DFT results

| Formula | System | Method | Remark | Result |
|---|---|---|---|---|
| H-terminated Si(111) with one H per top-layer Si atom | etch step (*Si)3SiH + HF(g) → (*Si)2SiHF + *SiH (HF breaking the Si-Si back bond), A = 1.15 nm² per surface cell | r2SCAN+rVV10 | - | silicon-fluorine distance in the transition-state geometry, for the bond that forms 1.91 Å; silicon-hydrogen distance in the transition-state geometry, for the bond that forms 1.77 Å; F-H separation at the saddle point (bond broken in the reaction) 1.16 Å; Si–Si distance at the saddle point, bond broken by the reaction 2.77 Å; lower bound for the TS imaginary mode (magnitude) 883 cm⁻¹ |
| amorphous SiO2 with 4.1 Si-CH3 per nm² | etch step (*O)3Si(CH3) + HF(g) + NH3(g) → (*O)3SiF + CH4(g) + NH3(g) (HF replacing CH3, with NH3 as the proton's relay), at the Si that starts bonded to O at 1.61, O at 1.64, O at 1.66 and C at 1.84 Å, whose 1.84 Å bond breaks, 1.45 nm² cell | r2SCAN+rVV10 | one patch of a glass that a learned potential made; one site of one small amorphous model; the saddle covers only a later part of the step | Si-F distance at the transition state (a bond that the reaction forms) 1.64 Å; N-H distance at the transition state (a bond that the reaction forms) 1.02 Å; C-H distance at the transition state (a bond that the reaction forms) 1.52 Å; scissile F–H bond length in the transition structure 2.39 Å; scissile N–H bond length in the transition structure 1.21 Å; scissile Si–C bond length in the transition structure 2.25 Å |